Calculated properties

elpasolite Cs2LiLaCl6, at 1.5 GPa / GGA-PBEsol / volume: 28.0 Å³/atom
In4Te2SeS [P3m1], uniaxially strained by -1% along [11-20] / PBE+D3(BJ) (remark: doubtful: the gap is so narrow that the bands may be crossed or inverted) / calculated band gap: 0.11 eV
Y3AlO6 [Cm] / GGA-PBEsol / hole mass (harmonic mean over directions): 2.792 m_e
NaLiAg2In4S8 [C2], +3% biaxial strain in the (001) plane / GGA-PBEsol / electron effective mass: 0.17 m_e